When orthorhombic LiCo2Zr2 (Immm, orthorhombic) is calculated with mBEEF (remark: doubtful: the average over energy may be far from the value at the Fermi level itself, and can even change the other way), the near-Fermi-level density of states (DOS, window half-width ≈ 0.2 eV) is 0.770 states/eV per atom. When rhombohedral Pb4Fe3Mn (R3, rhombohedral) is calculated with PBEsol, the near-Fermi-level density of states (DOS, window half-width ≈ 0.2 eV) is 0.866 states/eV per atom, the spin polarization near E_F is -52.46 % and the largest atomic spin magnetic moment is 3.348 μ_B. When ZrNbMn2Ge2 (P4mm) (on the lattice of ZrNbV2Ge2) is calculated with v2-sregTM, the near-Fermi-level density of states (DOS, window half-width ≈ 0.2 eV) is 0.554 states/eV per atom, the spin polarization near E_F is -13.30 % and the largest atomic spin magnetic moment is 2.401 μ_B. We ran rev-vdW-DF2 on 6R-TaSe2 (R3m) and found that its near-Fermi-level density of states (DOS, window half-width ≈ 0.2 eV) is 0.638 states/eV per atom. We ran r²SCAN on trigonal BaSi2 (-0.8% uniaxial strain parallel to [11-20]) and found that its near-Fermi-level density of states (DOS, window half-width ≈ 0.2 eV) is 0.283 states/eV per atom, its mean Fermi velocity ⟨v_F⟩ is 5.731 10⁵ m/s, its E_strain is 0.460 meV per atom and its uniaxial stress (tension positive) is -0.751 GPa. We ran LDA on orthorhombic CSi4 (Imm2, orthorhombic) (remark: doubtful: the k-mesh, or the interpolation on it, may be too coarse) and found that its near-Fermi-level density of states (DOS, window half-width ≈ 0.2 eV) is 0.058 states/eV per atom. We ran rMGGAC on tetragonal Ru3CrLa2P4 (P-4m2, tetragonal) (remark: doubtful) and found that its near-Fermi-level density of states (DOS, window half-width ≈ 0.2 eV) is 0.526 states/eV per atom. We ran PBEsol on Li2BaCd2Ge2 (R-3m) (+2% uniaxial strain along [1-100]) and found that its near-Fermi-level density of states (DOS, window half-width ≈ 0.2 eV) is 0.266 states/eV per atom, its E_strain is 2.021 meV per atom and its uniaxial stress (tension positive) is 1.550 GPa.